LAK on r2SCAN geometries gives an O vacancy (charge +1; the missing O was bonded to 2 Ga and 1 Zn; nearest metals Ga at 1.7 Å, Zn at 1.9 Å, In at 2.8 Å, Ga at 2.8 Å and In at 3.4 Å) in amorphous InGaZnO4 (remark: not checked against measurements; a learned potential made the glass; this form is never the stable one in HSE06) a standard deviation of the whole ESR pattern from In, Ga and H hyperfine splittings of 61.8 mT, a standard deviation of the whole ESR pattern from In, Ga and H hyperfine splittings (without the nucleus that adds most) of 15.6 mT and a participation ratio of the spin (as a share of a cell of about 170 atoms) of 0.045.